DFT results

| Crystal | Symmetry | Case | Method | Remark | Result |
|---|---|---|---|---|---|
| orthorhombic Fe2Ni | No. 67 | (110) facet, 3.5 Å film | LDA | - | average DOS within approximately ±0.2 eV of the Fermi level 1.133 states/eV per atom; near-E_F spin polarization -60.98 %; maximum local spin moment 2.819 μB |
| LiIn | Pm-3m | (110) surface, 18.9 Å film | LDA | - | average DOS within approximately ±0.2 eV of the Fermi level 0.341 states/eV per atom |
| 3R-NbS2 | No. 160 | 2D sheet, 1 layer | LDA | - | average DOS within approximately ±0.2 eV of the Fermi level 0.855 states/eV per atom |
| tetragonal ScAu2 | No. 139 | - | GGA-PBE | - | average DOS within approximately ±0.2 eV of the Fermi level 0.350 states/eV per atom; ⟨v_F⟩ 5.812 10⁵ m/s |
| γ-MoC | No. 187 | - | WC | - | average DOS within approximately ±0.2 eV of the Fermi level 0.210 states/eV per atom; ⟨v_F⟩ 5.671 10⁵ m/s |
| tetragonal RhCoAl2 | No. 123 | - | WC | - | average DOS within approximately ±0.2 eV of the Fermi level 0.352 states/eV per atom; ⟨v_F⟩ 3.621 10⁵ m/s; near-E_F spin polarization 26.78 %; maximum local spin moment 0.281 μB |
| tetragonal RhNiAs | No. 129 | (100) facet, 5.3 Å film | r²SCAN | doubtful | average DOS within approximately ±0.2 eV of the Fermi level 0.594 states/eV per atom |
| NaMoO2 | R-3m | (11-20) surface, 4.2 Å film | GGA-PBEsol | - | average DOS within approximately ±0.2 eV of the Fermi level 0.613 states/eV per atom |
| tetragonal Pd3Ag | No. 139 | (100) facet, 3.9 Å film | GGA-PBEsol | - | average DOS within approximately ±0.2 eV of the Fermi level 1.448 states/eV per atom |
| tetragonal Na2Zn | No. 140 | (101) facet, 6.7 Å film | PBE+D3(BJ) | doubtful | average DOS within approximately ±0.2 eV of the Fermi level 0.518 states/eV per atom |
| hexagonal PdAu | No. 187 | - | GGA-PBE | - | average DOS within approximately ±0.2 eV of the Fermi level 0.595 states/eV per atom; ⟨v_F⟩ 5.542 10⁵ m/s |
| trigonal PdNi2 | No. 164 | - | revPBE | - | average DOS within approximately ±0.2 eV of the Fermi level 1.649 states/eV per atom; ⟨v_F⟩ 2.532 10⁵ m/s; near-E_F spin polarization -77.18 %; maximum local spin moment 0.793 μB |